Simulation summary

## OH-terminated amorphous Al2O3 (7.2 OH nm⁻²), reaction [C5H7O2]* + MoOCl4 → Cl* + [C5H7O2]MoOCl3* at a full inhibitor layer of acetylacetone (enol) (bound by Hacac + OH* → C5H7O2* + H2O; 3.6 per nm²), cell footprint 1.11 nm²
r²SCAN+rVV10 results
remark: an unconfirmed saddle; one patch of a glass that a learned potential made; the slab has a lower form
atoms-in-molecules (AIM) charge of the reacting Al atom at the transition state: 2.59 e
atoms-in-molecules (AIM) charge of the reacting O atom at the transition state: -1.28 e
atoms-in-molecules (AIM) charge of the reacting Mo atom at the transition state: 2.30 e
atoms-in-molecules (AIM) charge of the reacting Cl atom at the transition state: -0.58 e